Calculated properties

A (001) film of Pd2Au4In3 (about 8 Å thick (on the ordered crystal's own axes), with Ag for the outermost In) was studied in BEEF-vdW, where its density of states within about 0.2 eV of the Fermi energy equals 0.380 states/eV per atom.